Relaxed structures from a DFT study of these cases:
- N on Si's site with added H near the interface of HfO2 on Si(001)
- N on Si's site near the interface of HfO2 on Si(001)

They can include metastable forms and reference structures, such as a clean host or a free molecule. Learned potentials proposed many of the starting structures, and made any amorphous part.

A periodic cell (H5Hf39NO90Si103, charge +2), relaxed in r2SCAN:
238
Lattice="10.8885 0 0 0 10.8885 0 -0.3885 -0.5417 31.6355" pbc="T T T"
O 1.262 9.363 0.162
O 1.133 4.161 0.279
Si 7.604 8.406 0.418
Si 0.108 10.509 0.407
Si 5.318 10.723 0.422
Si 2.355 3.1 0.551
Si 10.815 5.213 0.635
Si 7.379 3.202 0.747
Si 5.774 5.003 0.732
Si 2.329 8.238 0.691
Si 1.177 1.344 1.68
Si 9.271 9.52 1.711
Si 6.459 1.364 1.846
Si 3.91 4.149 1.93
Si 9.24 4.061 1.915
Si 6.63 6.825 1.908
Si 3.864 9.531 1.871
Si 1.067 6.774 1.967
Si 7.939 0.016 3.112
Si 10.656 2.633 3.134
Si 2.482 0.042 3.171
Si 5.209 8.156 3.225
Si 10.558 8.181 3.202
Si 5.138 2.694 3.282
Si 2.513 5.476 3.269
Si 7.983 5.498 3.294
Si 9.275 1.346 4.533
Si 1.111 4.051 4.518
Si 1.081 9.558 4.515
Si 6.584 9.554 4.522
Si 3.784 1.361 4.627
Si 6.548 4.098 4.57
Si 3.831 6.844 4.617
Si 9.301 6.841 4.653
Si 5.203 0.002 5.902
Si 10.609 -0.003 5.91
Si 7.922 2.726 5.897
Si 10.676 5.429 5.912
Si 5.182 5.454 5.944
Si 2.436 8.205 5.911
Si 7.896 8.203 5.938
Si 2.42 2.733 5.956
Si 1.035 1.38 7.291
Si 6.55 1.373 7.272
Si 3.811 4.092 7.302
Si 9.274 4.099 7.253
Si 1.114 6.808 7.284
Si 6.533 6.841 7.285
Si 9.257 9.545 7.303
Si 3.811 9.56 7.251
Si 2.442 0.032 8.592
Si 5.192 2.731 8.645
Si 7.922 5.473 8.595
Si 5.154 8.207 8.62
Si 10.61 8.153 8.63
Si 7.879 0.006 8.66
Si 10.559 2.735 8.663
Si 2.451 5.452 8.667
Si 1.092 9.552 9.938
Si 3.794 1.359 9.973
Si 9.167 1.405 10.048
Si 1.058 4.079 10.006
Si 6.581 4.128 9.961
Si 3.837 6.839 9.986
Si 9.249 6.805 10.009
Si 6.5 9.543 10.023
Si 10.584 -0.01 11.281
Si 2.457 2.726 11.334
Si 5.266 5.517 11.302
Si 2.416 8.184 11.301
Si 5.117 0.021 11.38
Si 7.788 2.772 11.447
Si 10.583 5.425 11.378
Si 7.849 8.142 11.361
Si 3.811 4.231 12.556
Si 9.168 9.595 12.629
Si 1.066 1.341 12.668
Si 1.05 6.865 12.655
Si 3.837 9.445 12.738
Si 6.231 1.528 12.808
Si 9.256 4.07 12.799
Si 6.555 6.787 12.823
Si 7.793 0.168 13.87
Si 2.554 5.59 13.937
Si 10.496 8.16 13.942
Si 2.184 10.585 13.867
Si -0.159 2.72 14.106
Si 7.893 5.38 14.213
Si 5.163 8.129 14.195
Si 4.736 2.997 14.284
Si 1.662 3.854 15.177
Si 9.213 1.366 15.299
N 3.205 2.744 15.338
Si 6.514 9.729 15.251
Si 9.429 6.69 15.449
Si 1.032 9.341 15.444
Si 6.473 4.012 15.62
Si 3.873 6.691 15.623
Si 10.298 -0.268 16.536
Si 8.047 8.373 16.462
Si 0.493 5.616 16.625
Si 1.953 7.534 16.648
Si 7.711 2.374 16.809
Si 5.463 0.239 16.945
Si 3.638 2.099 16.879
Si 5.167 5.229 17.158
O 9.154 9.505 17.177
O 6.749 1.158 17.413
O 6.935 7.672 17.369
O 4.091 3.82 17.721
O 2.441 1.843 17.92
H 8.412 3.035 17.937
O 10.646 0.396 17.993
O 4.99 10.007 18.037
H 3.24 4.151 18.079
O 0.119 5.207 18.134
H 2.074 7.972 18.059
O 5.633 5.827 18.584
Hf 6.011 7.964 19.145
Hf 9.332 10.203 19.293
Hf 1.124 1.354 19.432
O 7.779 8.993 19.439
O 3.932 7.874 19.609
O 1.747 10.238 19.55
O -0.167 2.806 19.765
O 8.708 6.132 19.815
Hf 3.734 9.977 19.772
O 8.212 0.875 19.889
O 6.153 3.206 19.858
Hf 10.225 4.816 19.939
O 4.592 1.011 20.047
O 10.213 8.711 20.272
Hf 4.261 3.124 20.43
O 2.702 4.464 20.412
Hf 6.984 4.935 20.554
O 8.668 3.764 20.735
O 5.538 9.547 20.684
O 10.607 0.357 20.753
O 6.645 7.073 20.792
Hf 6.457 0.555 20.878
O 2.267 1.941 21.015
O 4.97 5.025 21.227
Hf 3.412 6.548 21.18
Hf 8.524 7.828 21.181
Hf 9.303 1.966 21.403
O 0.503 5.256 21.476
Hf 0.931 9.547 21.499
O 1.615 7.614 21.601
O 3.014 10.041 21.674
O 7.67 9.912 21.899
O 7.359 1.857 22.179
Hf 1.738 3.754 22.24
O 4.308 2.754 22.393
O 9.24 6.301 22.393
O 4.479 7.59 22.383
O -0.115 2.793 22.543
O 7.049 4.857 22.591
O 5.336 0.299 22.72
Hf 3.305 0.793 22.816
O 10.229 8.698 22.8
O 3.097 5.335 22.943
Hf 5.764 9 22.867
Hf 0.252 6.724 23.005
O 1.137 -0.286 23.281
O 7.54 7.956 23.251
O 9.341 0.743 23.358
Hf 5.151 4.49 23.354
O 2.129 2.236 23.648
Hf 8.71 9.752 23.755
O 0.916 5.004 24.045
Hf 7.954 6.009 24.047
Hf 0.304 1.452 24.101
Hf 6.815 1.454 24.114
O 1.702 7.687 24.356
O 3.348 -0.314 24.53
O 5.827 6.01 24.536
O 6.807 10.316 24.513
O 6.216 3.265 24.556
O 10.007 6.65 24.834
O 5.04 8.575 24.798
Hf 2.682 5.944 24.966
O 3.777 4.204 25.13
O 8.638 4.425 25.213
Hf 1.706 9.526 25.32
O 5.124 1.323 25.536
O 0.346 2.837 25.55
O 8.085 1.48 25.734
O 9.015 9.6 25.711
O 0.786 0.368 25.809
Hf -0.297 4.768 25.776
O 7.726 7.049 25.865
Hf 4.829 10.264 25.947
Hf 5.748 7.232 26.159
Hf 4.427 2.951 26.49
O 1.477 5.627 26.548
O 3.718 6.816 26.487
Hf 9.492 7.742 26.602
Hf 7.81 3.281 26.78
O 0.444 8.648 26.783
O 3.111 9.467 26.823
O 5.955 4.207 26.938
O 6.291 9.186 27.074
Hf 8.069 -0.152 27.29
O 9.794 3.341 27.334
Hf 0.516 1.805 27.381
O 2.552 2.685 27.375
O 9.952 5.953 27.503
O 4.534 0.338 27.936
O 9.862 0.475 27.874
O 7.085 1.676 27.934
Hf 2.376 6.672 28.133
O 6.189 6.73 28.151
O 8.953 8.879 28.222
O 1.469 0.213 28.574
O 7.868 4.291 28.725
O 3.713 5.292 28.686
Hf -0.029 9.713 28.741
O 4.778 2.945 28.805
Hf 5.911 4.884 28.91
Hf 3.167 9.936 28.854
Hf 10.096 4.591 29.012
O 0.553 2.972 29.092
O 1.694 8.47 29.054
O 6.998 -0.434 29.202
Hf 2.527 3.638 29.178
O 1.23 5.369 29.18
O 4.429 8.439 29.239
Hf 6.41 8.49 29.207
Hf 5.697 1.161 29.282
O 7.499 7.373 30.539
O 10.18 10.284 30.523
O 4.413 -0.035 30.621
O 2.759 2.455 30.772
O 5.354 4.89 30.811
H 7.195 2.318 30.897
O 9.747 5.135 30.887
H 2.603 7.007 31.185
O 6.062 9.041 31.592

A periodic cell (H5Hf39NO90Si103, charge +2), relaxed in r2SCAN:
238
Lattice="10.8885 0 0 0 10.8885 0 -0.3885 -0.5417 31.6355" pbc="T T T"
O 1.286 9.309 0.176
O 1.154 4.109 0.305
Si 7.617 8.372 0.389
Si 0.141 10.464 0.39
Si 5.34 10.701 0.423
Si 2.393 3.061 0.529
Si 7.418 3.162 0.735
Si 5.807 4.96 0.717
Si 10.849 5.174 0.65
Si 2.367 8.19 0.676
Si 1.216 1.295 1.667
Si 9.302 9.468 1.693
Si 6.504 1.323 1.845
Si 9.27 4.013 1.92
Si 3.951 4.097 1.928
Si 6.665 6.779 1.899
Si 3.897 9.483 1.866
Si 1.118 6.726 1.974
Si 7.977 -0.042 3.106
Si 10.697 2.578 3.127
Si 2.513 -0.012 3.164
Si 5.242 8.1 3.221
Si 10.594 8.132 3.192
Si 5.179 2.637 3.279
Si 2.557 5.417 3.274
Si 8.013 5.445 3.295
Si 9.303 1.299 4.523
Si 1.135 4.002 4.514
Si 1.104 9.515 4.51
Si 6.61 9.506 4.516
Si 3.811 1.31 4.61
Si 6.569 4.055 4.568
Si 3.859 6.799 4.619
Si 9.326 6.8 4.642
Si 5.226 -0.058 5.902
Si 10.641 -0.053 5.917
Si 2.462 2.677 5.95
Si 7.947 2.668 5.898
Si 10.7 5.378 5.914
Si 2.459 8.154 5.915
Si 7.926 8.15 5.941
Si 5.21 5.399 5.953
Si 9.285 4.055 7.245
Si 1.075 1.335 7.278
Si 6.548 1.332 7.261
Si 3.812 4.057 7.299
Si 1.117 6.773 7.283
Si 6.552 6.797 7.281
Si 3.829 9.509 7.255
Si 9.267 9.51 7.3
Si 2.468 -0.031 8.615
Si 5.187 2.678 8.649
Si 10.616 2.695 8.645
Si 7.932 5.417 8.61
Si 5.172 8.139 8.636
Si 7.885 -0.035 8.662
Si 2.466 5.415 8.681
Si 10.625 8.113 8.651
Si 3.783 1.331 9.994
Si 9.215 1.37 9.984
Si 1.064 4.058 10.016
Si 6.542 4.094 9.953
Si 3.827 6.801 10.011
Si 9.246 6.767 10.012
Si 1.106 9.504 9.961
Si 6.493 9.503 10.02
Si 10.605 -0.024 11.28
Si 5.116 -0.037 11.4
Si 2.434 2.685 11.376
Si 7.867 2.748 11.359
Si 5.206 5.425 11.359
Si 10.603 5.411 11.408
Si 7.831 8.085 11.372
Si 2.461 8.158 11.369
Si 9.228 9.504 12.581
Si 1.016 1.32 12.685
Si 6.42 1.45 12.663
Si 3.828 4.073 12.674
Si 1.137 6.77 12.707
Si 9.197 4.084 12.775
Si 6.497 6.744 12.825
Si 3.767 9.49 12.806
Si 7.854 0.045 13.833
Si 10.578 8.135 13.945
Si 2.333 -0.019 14.105
Si 10.605 2.719 14.083
Si 2.546 5.413 14.092
Si 5.09 2.749 14.163
Si 5.091 8.063 14.214
Si 7.841 5.365 14.256
Si 6.546 9.614 15.188
Si 9.148 1.328 15.277
Si 3.417 1.603 15.432
Si 1.256 3.931 15.403
Si 9.401 6.724 15.4
Si 1.028 9.386 15.399
Si 6.432 4.007 15.675
Si 3.839 6.626 15.711
N 2.324 2.748 16.198
Si 8.064 8.355 16.431
Si 10.273 -0.278 16.537
O 4.152 0.774 16.647
Si 0.313 5.752 16.677
Si 1.893 7.575 16.66
Si 7.633 2.299 16.813
Si 5.551 -0.042 16.916
H 2.87 3.211 16.949
O 9.123 9.51 17.176
O 6.966 7.648 17.335
O 6.665 1.076 17.385
Si 5.052 5.072 17.408
O 10.587 0.425 17.986
H 8.355 2.887 17.967
O 4.095 3.962 18.106
H 2.044 7.998 18.073
O 5.157 9.786 18.082
O -0.011 5.377 18.201
O 5.843 5.811 18.637
Hf 6.023 7.979 19.09
Hf 9.215 10.236 19.301
O 7.765 8.968 19.412
Hf 0.935 1.356 19.503
O 1.747 10.328 19.491
O 3.954 7.923 19.605
O 10.602 2.875 19.667
Hf 3.753 10.051 19.73
O 8.137 0.926 19.926
O 4.402 1.135 19.85
O 8.64 6.187 19.862
Hf 10.166 4.888 19.986
O 6.103 3.062 20.129
Hf 4.068 3.307 20.157
O 10.185 8.817 20.286
O 2.575 4.677 20.508
Hf 6.927 5.011 20.542
O 8.597 3.82 20.734
O 5.542 9.792 20.687
O 10.588 0.447 20.776
Hf 6.279 0.979 20.799
O 2.184 2.13 20.842
O 6.596 7.186 20.859
O 4.905 5.115 21.107
Hf 3.393 6.656 21.164
Hf 8.48 7.893 21.228
Hf 9.241 2.048 21.426
O 0.416 5.305 21.546
Hf 0.916 9.572 21.498
O 1.577 7.673 21.596
O 2.973 10.156 21.626
O 7.753 9.881 21.879
O 7.369 1.975 22.235
O 4.086 2.918 22.271
Hf 1.762 3.857 22.265
O 9.19 6.344 22.434
O 4.452 7.739 22.365
O -0.132 2.836 22.511
O 6.965 4.923 22.571
O 5.313 0.516 22.665
Hf 3.294 0.891 22.782
O 10.227 8.73 22.818
Hf 5.798 9.115 22.759
O 3.097 5.478 22.959
Hf 0.212 6.768 23.024
O 1.094 -0.261 23.288
Hf 5.056 4.534 23.262
O 7.51 7.99 23.306
O 9.299 0.804 23.388
O 2.08 2.266 23.618
Hf 8.697 9.79 23.744
Hf 0.268 1.504 24.088
Hf 6.837 1.514 24.141
O 0.922 5.057 24.069
Hf 7.895 6.028 24.056
O 1.676 7.752 24.358
O 6.766 10.379 24.41
O 3.356 -0.22 24.499
O 6.008 3.264 24.487
O 5.777 6.021 24.534
O 5.044 8.626 24.772
O 9.989 6.675 24.856
Hf 2.672 6.025 24.972
O 3.702 4.261 25.102
O 8.608 4.432 25.237
Hf 1.699 9.598 25.279
O 0.32 2.883 25.54
O 5.194 1.329 25.618
O 8.928 9.632 25.729
O 0.784 0.43 25.8
O 8.065 1.53 25.786
Hf -0.307 4.821 25.781
O 7.709 7.047 25.887
Hf 4.824 10.282 25.925
Hf 5.731 7.276 26.11
Hf 4.463 3.02 26.4
O 3.714 6.871 26.503
O 1.469 5.684 26.569
Hf 9.463 7.783 26.597
O 0.404 8.736 26.75
O 3.096 9.516 26.799
Hf 7.864 3.308 26.873
O 6.002 4.214 26.926
O 6.289 9.223 27.069
Hf 8.069 -0.122 27.334
O 2.58 2.708 27.341
Hf 0.545 1.847 27.367
O 9.844 3.401 27.369
O 9.958 6.007 27.531
O 9.879 0.518 27.874
O 4.548 0.332 27.961
O 7.144 1.711 28.03
Hf 2.398 6.696 28.14
O 6.171 6.748 28.124
O 8.951 8.916 28.236
O 1.486 0.244 28.57
O 3.74 5.308 28.674
Hf -0.018 9.741 28.695
O 4.79 2.967 28.793
O 7.886 4.332 28.764
Hf 3.166 9.957 28.828
Hf 5.92 4.91 28.897
Hf 10.165 4.641 29.029
O 1.688 8.487 29.029
O 0.604 2.997 29.099
Hf 2.582 3.638 29.148
O 6.984 -0.433 29.226
O 1.269 5.388 29.211
O 4.414 8.444 29.243
Hf 6.394 8.494 29.177
Hf 5.69 1.179 29.288
O 7.484 7.348 30.509
O 10.217 10.259 30.519
O 4.426 -0.033 30.651
O 2.802 2.451 30.759
O 5.358 4.875 30.811
H 7.262 2.281 30.897
O 9.78 5.129 30.921
H 2.638 6.966 31.166
O 6.077 9.014 31.61

A periodic cell (H5Hf39NO90Si103, charge +2), relaxed in r2SCAN:
238
Lattice="10.8885 0 0 0 10.8885 0 -0.3885 -0.5417 31.6355" pbc="T T T"
O 1.264 9.35 0.195
O 1.122 4.145 0.298
Si 7.586 8.407 0.391
Si 0.102 10.491 0.394
Si 5.306 10.72 0.439
Si 2.371 3.108 0.524
Si 10.821 5.215 0.648
Si 7.384 3.196 0.737
Si 5.784 5.004 0.698
Si 2.335 8.225 0.705
Si 1.181 1.34 1.658
Si 9.263 9.505 1.705
Si 6.462 1.363 1.852
Si 9.235 4.059 1.919
Si 3.922 4.15 1.925
Si 6.63 6.818 1.899
Si 3.861 9.523 1.891
Si 1.075 6.765 1.993
Si 7.936 0 3.12
Si 10.662 2.625 3.127
Si 2.472 0.038 3.173
Si 5.21 8.14 3.234
Si 10.552 8.173 3.213
Si 5.14 2.686 3.284
Si 2.522 5.459 3.284
Si 7.976 5.489 3.3
Si 9.266 1.35 4.531
Si 1.098 4.046 4.527
Si 6.567 9.549 4.537
Si 1.065 9.564 4.523
Si 3.772 1.358 4.624
Si 6.533 4.102 4.577
Si 3.821 6.845 4.631
Si 9.28 6.842 4.664
Si 5.185 -0.008 5.926
Si 10.603 0.002 5.929
Si 7.909 2.719 5.912
Si 10.661 5.422 5.933
Si 2.422 8.204 5.929
Si 2.421 2.724 5.967
Si 5.17 5.447 5.963
Si 7.879 8.194 5.97
Si 1.034 1.386 7.304
Si 6.512 1.389 7.283
Si 3.773 4.109 7.312
Si 9.245 4.101 7.272
Si 1.077 6.827 7.299
Si 6.5 6.838 7.312
Si 3.781 9.559 7.282
Si 9.223 9.571 7.311
Si 2.415 0.016 8.648
Si 7.888 5.459 8.641
Si 7.859 0.032 8.687
Si 5.144 2.737 8.666
Si 10.574 2.742 8.68
Si 2.427 5.466 8.695
Si 5.123 8.191 8.669
Si 10.576 8.173 8.66
Si 3.739 1.391 10.008
Si 9.189 1.421 10.048
Si 1.018 4.127 10.037
Si 6.507 4.129 9.995
Si 9.193 6.84 10.025
Si 3.763 6.855 10.045
Si 1.024 9.566 9.995
Si 6.464 9.566 10.028
Si 5.092 0.03 11.39
Si 10.555 0.02 11.385
Si 2.374 2.733 11.386
Si 7.835 2.793 11.428
Si 5.183 5.492 11.377
Si 10.547 5.488 11.417
Si 2.357 8.202 11.391
Si 7.806 8.174 11.399
Si 3.779 4.134 12.64
Si 6.421 1.434 12.73
Si 9.165 9.55 12.713
Si 3.693 9.572 12.733
Si 0.979 1.392 12.763
Si 9.158 4.19 12.809
Si 6.472 6.845 12.835
Si 1.001 6.863 12.774
Si 7.788 0.03 14.042
Si 2.464 5.462 14.024
Si 2.384 0.052 14.132
Si 5.07 2.811 14.102
Si 10.53 2.81 14.13
Si 4.982 8.165 14.122
Si 10.493 8.219 14.147
Si 7.839 5.521 14.298
Si 6.2 9.737 15.33
Si 9.084 1.445 15.394
Si 1.267 3.981 15.384
Si 3.503 1.667 15.458
Si 6.389 4.136 15.546
Si 1.046 9.531 15.465
Si 3.722 6.738 15.558
Si 9.348 6.778 15.69
N 2.353 2.814 16.08
O 6.882 8.804 16.543
Si 10.381 -0.041 16.662
Si 5.063 0.385 16.746
Si 0.37 5.747 16.744
Si 1.867 7.654 16.687
Si 7.45 2.451 16.829
H 2.426 2.819 17.127
Si 5.083 5.395 17.135
Si 8.321 8.385 17.166
O 9.286 9.719 17.233
O 6.305 1.35 17.307
O 4.602 10.258 17.935
H 8.103 3.025 18.03
O 6 6.435 18.007
O 10.654 0.562 18.147
O 4.349 4.402 18.142
H 2.124 8.029 18.095
O 0.122 5.292 18.264
O 2.625 2.34 18.636
O 7.961 8.534 18.79
Hf 5.951 8.048 19.228
Hf 1.172 1.415 19.501
Hf 9.279 10.251 19.517
O 3.954 7.956 19.625
O 1.741 10.275 19.577
O 8.108 0.962 19.827
O 8.697 6.026 19.812
Hf 3.711 10.088 19.793
O -0.223 2.782 19.872
Hf 3.981 3.31 19.872
O 6.086 3.05 20.035
Hf 10.264 4.757 20.019
O 10.319 8.62 20.122
O 4.317 1.119 20.236
O 2.566 4.568 20.544
O 5.721 9.773 20.515
Hf 6.998 4.91 20.576
O 6.709 7.148 20.736
Hf 6.302 1.11 20.757
O 8.637 3.738 20.768
O 10.536 0.293 20.864
O 4.961 5.168 20.965
Hf 3.4 6.57 21.153
Hf 8.719 7.688 21.153
O 1.993 1.844 21.288
O 8.235 9.71 21.368
Hf 9.355 1.979 21.464
Hf 0.939 9.501 21.483
O 0.485 5.199 21.589
O 1.626 7.585 21.586
O 2.976 10.062 21.741
O 7.409 1.968 22.202
O 4.036 2.986 22.206
Hf 1.825 3.727 22.347
O 4.538 7.683 22.298
O 9.241 6.17 22.426
O 5.382 0.462 22.638
O 6.976 4.867 22.557
Hf 3.376 0.951 22.663
O -0.113 2.813 22.652
O 10.254 8.493 22.653
Hf 5.832 9.062 22.724
O 3.137 5.483 22.955
Hf 0.305 6.655 23.017
O 7.586 7.989 23.112
Hf 5.056 4.5 23.22
O 9.282 0.829 23.398
O 0.845 10.407 23.422
Hf 8.886 9.746 23.602
O 2.178 2.152 23.795
Hf 7.939 5.999 24.04
Hf 0.319 1.444 24.147
Hf 6.943 1.433 24.102
O 0.991 4.971 24.119
O 7.018 10.304 24.078
O 5.925 3.136 24.401
O 1.694 7.683 24.356
O 3.3 -0.27 24.486
O 5.824 6.004 24.503
O 5.147 8.691 24.701
O 10.022 6.615 24.83
Hf 2.704 5.99 24.992
O 3.748 4.244 25.072
O 8.601 4.411 25.249
Hf 1.658 9.563 25.252
O 5.327 1.194 25.635
O 0.304 2.84 25.579
O 9.059 9.605 25.587
O 8.097 1.484 25.796
Hf -0.287 4.788 25.794
O 7.742 7.102 25.788
O 0.832 0.407 25.881
Hf 4.686 10.245 25.946
Hf 5.773 7.289 26.058
Hf 4.509 2.939 26.302
O 3.757 6.902 26.466
O 1.501 5.673 26.588
Hf 9.507 7.775 26.55
O 0.433 8.678 26.783
O 3.036 9.49 26.848
Hf 7.894 3.274 26.912
O 6.009 4.13 26.891
O 6.294 9.239 26.998
Hf 8.068 -0.138 27.287
O 2.635 2.684 27.319
Hf 0.564 1.827 27.399
O 9.866 3.4 27.407
O 9.968 5.999 27.513
O 9.873 0.499 27.869
O 4.505 0.332 27.972
O 7.159 1.676 28.035
Hf 2.436 6.734 28.134
O 6.217 6.733 28.051
O 8.933 8.91 28.159
O 1.467 0.236 28.631
O 3.772 5.326 28.635
Hf -0.031 9.725 28.702
O 4.82 2.959 28.83
O 7.873 4.321 28.752
Hf 5.918 4.892 28.867
Hf 3.147 9.955 28.884
Hf 10.236 4.668 29.036
O 0.661 3.022 29.096
Hf 2.64 3.644 29.116
O 1.679 8.487 29.076
Hf 6.389 8.473 29.131
O 6.971 -0.466 29.192
O 1.312 5.42 29.209
O 4.404 8.405 29.187
Hf 5.688 1.156 29.282
O 7.459 7.386 30.506
O 10.164 10.231 30.511
O 4.395 -0.051 30.642
O 2.802 2.497 30.764
O 5.369 4.919 30.787
H 7.234 2.298 30.904
O 9.779 5.171 30.903
H 2.61 6.994 31.202
O 6.041 9.038 31.626

A periodic cell (H5Hf39NO90Si103, charge +1, net moment 1 μB), relaxed in r2SCAN:
238
Lattice="10.8885 0 0 0 10.8885 0 -0.3885 -0.5417 31.6355" pbc="T T T"
O 1.253 9.339 0.156
O 1.139 4.141 0.27
Si 7.59 8.378 0.399
Si 0.111 10.497 0.407
Si 5.304 10.699 0.426
Si 2.368 3.084 0.541
Si 7.38 3.182 0.741
Si 5.774 4.984 0.728
Si 10.83 5.197 0.651
Si 2.325 8.22 0.689
Si 1.188 1.324 1.677
Si 9.266 9.494 1.692
Si 6.463 1.339 1.84
Si 9.246 4.036 1.911
Si 3.915 4.127 1.931
Si 6.633 6.801 1.906
Si 3.86 9.504 1.877
Si 1.08 6.753 1.98
Si 7.941 -0.014 3.108
Si 10.663 2.608 3.134
Si 2.484 0.019 3.176
Si 5.212 8.129 3.229
Si 10.556 8.16 3.2
Si 5.142 2.667 3.281
Si 2.522 5.45 3.28
Si 7.987 5.47 3.294
Si 9.282 1.314 4.533
Si 1.118 4.022 4.524
Si 1.081 9.531 4.519
Si 6.588 9.526 4.526
Si 3.79 1.329 4.627
Si 6.555 4.068 4.571
Si 3.84 6.815 4.628
Si 9.307 6.813 4.653
Si 5.209 -0.025 5.909
Si 10.614 -0.032 5.921
Si 7.928 2.694 5.902
Si 10.682 5.402 5.917
Si 2.439 8.177 5.918
Si 7.903 8.172 5.944
Si 2.43 2.698 5.959
Si 5.19 5.419 5.954
Si 1.045 1.349 7.302
Si 6.559 1.338 7.282
Si 3.819 4.049 7.31
Si 9.284 4.066 7.257
Si 1.121 6.774 7.294
Si 6.541 6.809 7.292
Si 3.816 9.532 7.259
Si 9.263 9.51 7.315
Si 2.449 0 8.609
Si 7.932 5.439 8.602
Si 10.623 8.124 8.647
Si 5.158 8.175 8.625
Si 7.888 -0.025 8.675
Si 5.2 2.689 8.662
Si 10.568 2.704 8.674
Si 2.464 5.41 8.671
Si 3.806 1.318 10.002
Si 1.071 4.042 10.02
Si 6.596 4.09 9.972
Si 3.837 6.803 9.984
Si 9.258 6.767 10.019
Si 1.105 9.516 9.96
Si 6.503 9.506 10.034
Si 9.189 1.361 10.062
Si 10.625 -0.021 11.312
Si 5.279 5.494 11.297
Si 2.449 8.152 11.315
Si 5.112 -0.045 11.415
Si 2.461 2.686 11.36
Si 10.598 5.393 11.393
Si 7.859 8.11 11.369
Si 7.807 2.73 11.458
Si 3.814 4.223 12.548
Si 9.186 9.565 12.624
Si 1.123 1.269 12.718
Si 1.054 6.851 12.661
Si 6.232 1.491 12.807
Si 9.281 4.027 12.815
Si 6.564 6.752 12.833
Si 3.805 9.394 12.781
Si 7.801 0.128 13.862
Si 2.563 5.583 13.941
Si 10.504 8.146 13.963
Si 2.376 -0.191 14.07
Si -0.11 2.683 14.113
Si 7.91 5.344 14.217
Si 5.157 8.065 14.22
Si 4.769 3.002 14.262
Si 1.692 3.859 15.199
Si 6.519 9.687 15.244
Si 9.243 1.314 15.282
N 3.28 2.828 15.365
Si 9.436 6.662 15.44
Si 1.049 9.316 15.421
Si 6.494 3.977 15.617
Si 3.878 6.6 15.684
Si 8.04 8.326 16.459
Si 10.292 10.552 16.529
Si 0.503 5.615 16.628
Si 1.959 7.521 16.652
Si 7.74 2.326 16.775
Si 5.483 0.231 16.91
Si 3.819 2.205 16.876
H 1.943 1.04 17.01
Si 5.109 4.992 17.248
O 9.14 9.465 17.2
O 6.792 1.111 17.426
O 6.926 7.62 17.376
O 2.361 1.639 17.656
O 4.23 3.545 17.84
H 8.419 3.002 17.912
O 10.625 0.381 17.984
O 4.981 9.997 18.003
O 0.079 5.24 18.138
H 2.065 7.94 18.072
O 5.677 5.663 18.622
Hf 6 7.991 19.107
Hf 9.26 10.222 19.29
O 7.754 8.983 19.422
Hf 1.017 1.354 19.476
O 3.946 7.916 19.59
O 1.723 10.264 19.554
O -0.234 2.834 19.712
Hf 3.733 10.028 19.732
O 8.675 6.154 19.84
O 8.174 0.905 19.915
O 4.434 1.113 19.904
Hf 10.202 4.856 19.932
O 6.136 3.022 20.136
Hf 4.126 3.233 20.312
O 10.169 8.773 20.306
O 2.622 4.613 20.469
Hf 6.95 4.953 20.528
O 5.545 9.722 20.639
O 8.633 3.792 20.712
O 10.593 0.409 20.76
Hf 6.339 0.876 20.811
O 6.605 7.105 20.77
O 2.205 2.065 20.922
O 4.933 5.07 21.155
Hf 3.404 6.628 21.163
Hf 8.465 7.87 21.196
Hf 9.279 2.013 21.412
O 0.434 5.295 21.508
Hf 0.925 9.577 21.498
O 1.597 7.658 21.592
O 3.007 10.112 21.653
O 7.686 9.92 21.893
O 7.393 1.928 22.231
O 4.134 2.88 22.314
Hf 1.742 3.843 22.268
O 4.495 7.69 22.344
O 9.208 6.359 22.42
O -0.129 2.836 22.528
O 7.005 4.918 22.563
O 5.309 0.466 22.661
Hf 3.274 0.86 22.801
O 10.244 8.746 22.842
Hf 5.77 9.126 22.798
O 3.094 5.452 22.949
Hf 0.226 6.769 23.008
O 1.14 -0.224 23.267
Hf 5.094 4.551 23.293
O 7.497 7.986 23.255
O 9.332 0.775 23.383
O 2.094 2.283 23.638
Hf 8.692 9.781 23.738
Hf 0.28 1.505 24.099
Hf 6.834 1.507 24.141
O 0.918 5.055 24.057
Hf 7.923 6.035 24.051
O 1.691 7.749 24.349
O 6.759 10.372 24.444
O 3.362 -0.234 24.514
O 6.057 3.271 24.481
O 5.807 6.028 24.534
O 9.999 6.678 24.847
O 5.036 8.621 24.776
Hf 2.672 6.019 24.976
O 3.731 4.269 25.114
O 8.614 4.444 25.241
Hf 1.701 9.587 25.299
O 0.33 2.889 25.547
O 5.175 1.343 25.612
O 8.933 9.638 25.72
O 0.789 0.428 25.8
O 8.069 1.531 25.773
Hf -0.302 4.825 25.789
O 7.721 7.078 25.862
Hf 4.824 10.289 25.945
Hf 5.745 7.28 26.126
Hf 4.452 3.018 26.436
O 3.724 6.872 26.493
O 1.475 5.697 26.567
Hf 9.481 7.792 26.598
O 0.411 8.735 26.74
O 3.092 9.518 26.807
Hf 7.861 3.307 26.87
O 6.003 4.213 26.929
O 6.277 9.212 27.075
Hf 8.071 -0.131 27.335
Hf 0.541 1.85 27.376
O 2.576 2.712 27.355
O 9.842 3.406 27.365
O 9.956 6.012 27.525
O 9.874 0.524 27.872
O 4.547 0.328 27.965
O 7.136 1.698 28.018
O 6.184 6.747 28.128
Hf 2.432 6.716 28.156
O 8.965 8.924 28.229
O 1.48 0.252 28.57
O 3.752 5.3 28.66
Hf -0.028 9.753 28.732
O 4.795 2.958 28.79
O 7.889 4.325 28.759
Hf 5.927 4.906 28.912
Hf 3.155 9.967 28.853
Hf 10.169 4.652 29.036
O 1.667 8.502 29.031
O 0.598 3.007 29.096
O 6.975 -0.446 29.221
Hf 2.574 3.647 29.169
O 1.28 5.402 29.198
O 4.351 8.386 29.192
Hf 6.346 8.488 29.208
Hf 5.697 1.174 29.304
O 7.455 7.351 30.509
O 10.197 10.3 30.523
O 4.396 -0.067 30.617
O 2.784 2.454 30.762
O 5.344 4.882 30.807
H 7.195 2.302 30.889
O 9.778 5.16 30.906
H 2.597 6.996 31.176
O 6.03 9.005 31.571
